Simulation summary

optB88-vdW//r²SCAN+rVV10 gives the reaction [C6H5N]H* + Ta(NMe2)5 → [C6H5N]Ta(NMe2)4* + HNMe2 (Ta(NMe2)5 = pentakis(dimethylamido)tantalum) at a full inhibitor layer of aniline (bound by aniline → C6H6N* + ½ H2; 1.9 per nm²) on clean Ru(0001) (1.57 nm² supercell) (remark: not checked against measurements) a transition-state energy relative to the separated reactants of -0.06 eV, a ΔE‡ (from the adsorbed state) of 1.17 eV, a reaction energy from the separated reactants to the adsorbed products of -0.70 eV and an energy of the separated products relative to the separated reactants of -0.39 eV.